DFT results

crystal & case & method & remark & result \\
\hline
In-Ga-O in the amorphous phase (In:Ga at. ratio 1:5) & Ga atom (bonded to 4 O at 1.83 to 1.88 Å) (the lower in coupling of 2 such), quenched structure 5, no defects & HSE06 on r2SCAN geometries & such values missed their lab check; a learned potential made the glass & ⁷¹Ga C_Q -16.8 MHz \\
Ga-Zn-O in the amorphous phase (Ga:Zn at. ratio 2:1) & Ga atom (bonded to 4 O; 3.90 Å from the defect) at an O vacancy holding one H (charge -1; as H on metal; the missing O was bonded to 3 Ga; nearest metals Ga at 1.5 Å, Ga at 1.7 Å, Ga at 2.1 Å, Zn at 3.6 Å and Ga at 3.6 Å) & LAK on r2SCAN geometries & such values missed their lab check; a learned potential made the glass; metals trap two of the electrons & ⁷¹Ga C_Q -18.1 MHz \\
amorphous phase of In-Ga-Zn-O with 1:4:1 cation stoichiometry & Ga atom (bonded to 4 O at 1.82 to 1.88 Å) (the highest in coupling of 3 such), quenched structure 4, no defects & DFT (r2SCAN) & such values missed their lab check; a learned potential made the glass & ⁷¹Ga C_Q 17.8 MHz; η (EFG) 0.56 \\